Relaxed structures from a DFT study of Ru substituting for Cu at the coincidence interface of Al-terminated θ-CuAl2(001) with O-terminated α-quartz SiO2(0001)

They can include metastable forms and reference structures, such as a clean host or a free molecule. Learned potentials proposed many of the starting structures, and made any amorphous part.

A periodic cell (Al60Cu29O60RuSi25), relaxed in r2SCAN with the first 33 atoms held:
175
Lattice="6.0007 6.0007 0 -12.0015 6.0007 0 0.1169 0.6609 22.6178" pbc="T T T"
Al 0.619 3.66 0.053
Al -5.55 5.508 0.087
Al 3.239 3.536 0.199
Al -7.924 4.222 0.271
Cu -5.971 8.107 0.367
Cu 0.267 1.267 0.821
Al 4.254 6.035 0.824
Al -0.19 6.169 0.822
Cu -5.81 2.96 0.87
Al -7.875 6.956 1.012
Cu -3.74 4.125 1.244
Al -4.161 9.247 1.242
Si 0.973 8.276 19.82
Si -8.948 5.575 20.029
Si -3.844 6.82 20.084
Si -0.735 3.488 20.204
Si -7.188 10.127 20.227
O -0.461 8.734 20.315
O -10.153 6.341 20.795
O -2.442 6.659 20.939
O -5.091 6.608 21.023
O 2.003 7.923 21.016
O -8.457 9.69 21.11
O -2.273 10.514 21.092
O 0.512 3.317 21.195
O -2.027 3.926 21.155
Al -1.923 8.589 21.187
O -5.868 10.186 21.176
Cu -9.641 8.009 22.038
Al -5.25 11.638 22.083
Al -3.192 2.905 22.272
Al -2.028 5.475 22.258
Cu 2.129 6.307 22.436
Cu -2.005 7.807 1.08
Cu -9.876 5.679 1.401
Cu -4.194 6.749 1.745
Cu -1.141 3.6 1.757
Cu 1.946 7.03 1.804
Cu -7.166 9.668 1.973
Al -2.232 5.661 2.874
Al 0.851 4.783 2.99
Al -5.204 4.768 3.062
Al -6.124 7.676 3.116
Al -0.199 7.677 3.102
Al -0.261 1.628 3.165
Al -3.197 2.833 3.266
Al 2.748 2.835 3.254
Al 3.821 5.619 3.346
Al -8.087 5.735 3.28
Al -3.021 8.537 3.333
Al -5.042 10.492 3.389
Cu -7.086 3.699 4.147
Cu -10.182 6.684 4.179
Cu -1.109 3.731 4.252
Cu -4.152 6.657 4.329
Cu 1.846 6.711 4.281
Cu -7.137 9.654 4.445
Al -5.056 2.756 5.437
Al -2.06 1.647 5.491
Al 0.933 2.68 5.499
Al -3.169 4.662 5.475
Al -6.167 5.747 5.452
Al -0.143 5.731 5.458
Al -3.196 10.607 5.486
Al 2.769 4.601 5.642
Al -2.089 7.531 5.561
Al -8.139 7.625 5.55
Al -5.099 8.704 5.617
Al -6.199 11.741 5.564
Cu -1.125 9.654 6.463
Cu -1.079 3.688 6.631
Cu -10.128 6.625 6.705
Cu 1.924 6.699 6.732
Cu -4.165 6.684 6.785
Cu -7.206 9.665 6.879
Al -7.918 5.695 7.716
Al -0.173 7.504 7.704
Al -3.109 2.767 7.777
Al -5.073 4.654 7.814
Al 0.895 4.736 7.911
Al -3.158 8.652 7.939
Al -5.166 10.592 7.886
Al -0.051 1.684 8.01
Al -2.246 5.642 7.95
Al 3.952 5.782 7.981
Al -6.093 7.757 8.075
Al -9.236 8.641 8.053
Ru -1.016 9.494 8.866
Cu -1.175 3.735 9.012
Cu -10.037 6.372 9.121
Cu 2.024 6.884 9.23
Cu -4.152 6.758 9.378
Cu -7.218 9.735 9.432
Al -7.962 7.301 10.096
Al -8.56 4.677 10.192
Al -5.976 5.289 10.277
Al 0.579 8.538 10.324
Al 0.683 3.993 10.461
Al -2.158 7.931 10.47
Al -2.419 2.467 10.589
Al -5.547 11.08 10.628
Al 3.362 5.547 10.782
Al -1.736 5.323 10.885
Al -5.57 8.094 10.904
Al -10.436 7.747 11.045
O -5.293 3.939 11.583
O 4.132 7.115 11.727
O -2.527 9.551 11.664
O -2.723 3.961 11.79
O -0.162 5.001 11.807
O -8.803 7.6 11.801
O -5.018 9.705 11.766
O -11.424 6.45 11.923
O 2.352 5.305 12.2
O -6.293 7.607 12.466
Si -4.102 4.153 12.672
Si -3.716 9.568 12.763
Si -0.706 0.856 12.861
Si 0.95 5.434 12.937
Si -7.759 7.835 13.039
O -4.25 5.639 13.251
O 0.5 6.891 13.511
O -3.583 8.175 13.535
O -0.416 2.216 13.64
O -8.052 9.318 13.608
O -3.701 10.816 13.76
O -4.139 3.077 13.867
O 5.075 5.645 13.885
O 0.967 4.383 14.169
O -8.076 6.818 14.244
Si -3.859 6.793 14.306
Si 1.08 7.893 14.653
Si -7.395 10.312 14.681
Si 0.05 3.232 14.811
Si -8.84 5.58 14.901
O -2.502 6.3 15.029
O -1.27 3.93 15.398
O -5.026 7.069 15.379
O -6.179 9.503 15.401
O -7.758 4.542 15.467
O 2.128 7.041 15.523
O -0.077 8.529 15.589
O 3.556 4.776 15.799
O 0.874 2.424 15.921
O -9.859 6.101 16.031
Si -1.997 5.189 16.093
Si -5.687 8.232 16.289
Si 2.714 5.931 16.544
Si -0.886 9.631 16.462
O -3.272 4.516 16.808
Si -10.505 7.304 16.902
O -0.978 5.976 17.061
O -6.895 7.487 17.062
O -5.857 4.575 17.274
O 1.515 5.146 17.304
O -4.567 8.801 17.306
O 3.689 6.766 17.513
O -1.936 8.93 17.491
O -11.686 6.674 17.797
O -9.361 7.995 17.82
Si -4.391 4.645 17.955
Si 0.223 5.706 18.115
Si -3.344 9.224 18.237
Si -7.834 7.806 18.347
Si 4.901 6.803 18.572
O -4.062 6.061 18.682
O -3.459 10.752 18.721
O 0.751 7.045 18.799
O -4.26 3.456 19.008
O -7.133 9.118 18.963
O -0.39 4.676 19.175
O -1.144 2.192 19.369
O -7.852 6.633 19.465
O 4.677 5.622 19.625
O -3.405 8.389 19.671

A slab (Al60Cu29O60RuSi25, net moment 1.7 μB), relaxed in r2SCAN with the first 33 atoms held:
175
Lattice="6.0007 6.0007 0 -12.0015 6.0007 0 0 0 34.44" pbc="T T F"
Si 0.973 8.276 14.96
Si -8.948 5.575 15.169
Si -3.844 6.82 15.224
Si -0.735 3.488 15.343
Si -7.188 10.127 15.366
O -0.461 8.734 15.455
O -10.153 6.341 15.935
O -2.442 6.659 16.078
O 3.544 3.689 16.25
O -8.274 4.513 16.232
O -5.091 6.608 16.162
O 2.003 7.923 16.155
O 0.512 3.317 16.334
O -2.027 3.926 16.295
Al -1.923 8.589 16.326
O -5.868 10.186 16.315
Al -11.251 5.637 17.222
Cu -9.641 8.009 17.177
Al -3.192 2.905 17.411
Al -2.028 5.475 17.397
Cu 2.129 6.307 17.576
Al 0.736 4.32 17.81
Al -5.433 6.169 17.845
Al 3.356 4.197 17.956
Al -7.807 4.883 18.028
Cu -5.854 8.768 18.124
Cu 0.384 1.928 18.578
Cu -5.693 3.621 18.627
Al 4.371 6.695 18.581
Al -0.073 6.829 18.58
Al -7.758 7.617 18.769
Cu -3.624 4.786 19.001
Al -4.044 9.908 18.999
O -8.613 7.802 6.538
O -3.505 9.714 6.499
O -0.251 0.683 6.575
O -3.265 3.973 6.569
O 1.54 5.706 6.674
O -10.898 6.512 7.412
O -6.269 7.83 7.604
O -2.168 4.123 7.745
O 2.667 5.834 7.819
Si -4.076 9.253 7.904
Si -7.91 7.768 7.986
Si -3.749 4.031 8.112
O -5.753 9.101 8.079
Si -0.336 0.577 8.185
Si 1.139 5.423 8.215
O -3.46 7.804 8.329
O -4.452 5.33 8.737
O -4.345 2.749 8.842
O 0.856 3.965 8.79
O -8.237 6.42 8.814
O 5.198 5.304 8.989
O -8.241 8.998 8.994
O -0.683 1.846 9.099
O 0.288 6.515 9.056
O -3.821 10.294 9.144
Si -3.895 6.704 9.399
Si -0.029 3.113 9.836
Si -7.515 10.152 9.838
Si -8.953 5.437 9.857
Si 0.896 7.781 9.876
O -2.595 6.33 10.29
O -1.212 4.038 10.403
O -5.057 7.264 10.376
O 3.325 4.897 10.691
O -0.262 8.586 10.652
O -7.795 4.747 10.751
O -9.933 6.253 10.874
O 1.951 7.185 10.941
O -6.459 9.518 10.897
O 0.881 2.592 11.072
Si -1.937 5.208 11.224
Si -5.686 8.236 11.476
Si -6.907 3.724 11.589
Si 2.694 5.965 11.696
Si -10.465 7.373 11.903
O -3.103 4.442 12.048
O -0.881 5.972 12.179
O -5.737 4.553 12.346
O -6.722 7.331 12.34
O -4.51 8.784 12.452
O 1.608 5.117 12.573
O 3.807 6.694 12.604
O -1.876 9.014 12.705
O -9.251 7.947 12.828
O 0.417 0.74 12.905
Si -4.311 4.619 13.085
Si 0.268 5.689 13.271
Si -3.317 9.238 13.384
Si -7.779 7.762 13.474
Si -1.005 0.797 13.672
O -4.026 6.045 13.836
O -9.486 4.76 13.883
O 0.761 7.035 13.976
O -7.144 9.104 14.12
O -4.252 3.468 14.194
O -0.401 4.702 14.352
O -1.113 2.177 14.514
O -7.861 6.651 14.663
O 4.765 5.63 14.764
O -3.393 8.397 14.839
Cu -1.886 8.471 18.866
Cu -9.755 6.349 19.204
Cu -1.035 4.27 19.509
Cu -4.086 7.396 19.538
Cu 2.036 7.709 19.575
Cu -7.015 10.356 19.689
Al -2.117 6.31 20.63
Al 0.959 5.425 20.738
Al -6.013 8.337 20.846
Al -0.192 2.287 20.894
Al 2.876 3.494 20.915
Al -5.134 5.415 20.858
Al -0.111 8.393 20.881
Al -3.109 3.517 21.035
Al 3.905 6.285 21.067
Al -7.946 6.368 21.078
Al -2.874 9.214 21.11
Al -4.891 11.146 21.159
Cu -10.082 7.369 21.878
Cu -1.014 4.392 22.006
Cu 1.922 7.395 22.01
Cu -6.994 4.364 22.115
Cu -4.044 7.316 22.098
Cu -7.014 10.308 22.126
Al 1.004 3.383 23.193
Al -3.034 5.337 23.246
Al -0.075 6.394 23.213
Al -8.029 8.288 23.241
Al -0.091 0.392 23.278
Al -1.989 2.32 23.253
Al -4.984 3.435 23.301
Al -9.072 5.279 23.337
Al 2.897 5.253 23.316
Al -6.08 6.393 23.335
Al -4.987 9.352 23.34
Al -1.957 8.286 23.404
Cu -1.034 4.366 24.436
Cu 1.981 7.333 24.393
Cu -10.064 7.352 24.405
Cu -4.036 7.328 24.49
Cu -7.016 10.301 24.523
Cu -7.027 4.353 24.563
Al -0.095 2.311 25.588
Al -3.091 3.383 25.585
Al 2.912 3.369 25.619
Al 1.008 5.299 25.578
Al -8.02 6.425 25.646
Al 4.028 6.388 25.609
Al -0.044 8.277 25.63
Al -4.99 5.302 25.737
Al -2.006 6.381 25.699
Al -4.973 11.311 25.665
Al -6.047 8.283 25.759
Al -3.078 9.364 25.754
Cu 2.012 7.315 26.82
Cu -1.038 4.343 26.905
Cu -10.097 7.367 26.888
Cu -7.028 4.329 27.018
Ru -4.015 7.31 27.05
Cu -7.021 10.352 26.985
Al -0.181 0.487 27.874
Al -2.06 2.363 27.924
Al 1.036 3.447 27.852
Al -3.22 5.134 27.928
Al 2.885 5.278 27.857
Al -1.865 8.14 27.945
Al -8.088 8.301 27.935
Al -5.049 3.186 28.008
Al -9.042 5.428 27.992
Al 0.089 6.314 27.959
Al -6.158 6.488 27.952
Al -4.824 9.473 27.957
